First-principles data

| crystal | space group | case | functional | remark | result |
|---|---|---|---|---|---|
| Hf3 N1 Zn3 | Fd-3m | Zn-site Co (12-fold site), 1 in 12 | AM05 | - | density of electronic states g(E) within roughly 0.4 eV on either side of the Fermi level 0.584 states/eV per atom |
| Mo1 Ru2 Si1 | P4/mmm | neutral Mo-site vacancy, 32-atom cell, from the pure elements | vdW-DF3-opt1 | doubtful: it includes the strain energy of another functional's geometry | formation energy E_f 3.00 eV |
| Zr2TiS3Se3 | - | Sn substituting for Zr (next to 3 S and 3 Se) in a sheet, 1 in 6 | r2SCAN+rVV10 | - | electron affinity (EA) 5.77 eV |
| ordered InP0.375Sb0.625 | Cm | - | PET-MAD-S 1.6+D3(BJ) (machine-learned potential) | - | E_f -0.22 eV atom⁻¹ |